Simulation summary

- orthorhombic La3Ru2Zn9 [Immm, #71]: r2SCAN interband ε_2 at 0.5 eV 91, interband ε_2 at 0.75 eV 62, interband ε_2 at 1 eV 48, interband ε_2 at 1.25 eV 37, interband ε_2 at 1.5 eV 29, interband ε_2 at 2 eV 20
- tetragonal ZrPd5In4 [P4/mmm, #123]: r2SCAN interband ε_2 at 3 eV 10, interband ε_2 at 5 eV 9.8